Calculated properties

formula  case  functional  remark  Ea(from adsorbed state, 250 °C) in the Arrhenius rate law [eV]  log10 of the rate constant from the adsorbed state in s⁻¹ at 250 °C  lg(k_rev/s⁻¹), T = 250 °C  log10 of the site-normalised forward rate (s⁻¹) at 250 °C, reverse step neglected
dried amorphous SiO2 surface exposing strained Si sites (free OH density 1.4 nm⁻²)  reaction O-H* + Ru(tmm)(CO)3 → O-Ru(CO)3(tmm·H)* (Ru(tmm)(CO)3 = tricarbonyl(trimethylenemethane)ruthenium) at a full inhibitor layer of (dimethylamino)trimethylsilane (bound by SiMe3(NMe2) → SiC3H9* + C2H6N*; 0.7 per nm²), 1.45 nm² cell, gas at 10 Pa  transition-state theory on ωB97M-V//r2SCAN+rVV10  not checked against measurements; one patch of a glass that a learned potential made; the slab has a lower form; with estimated vibrations  1.35  -0.4  -0.6  -7.1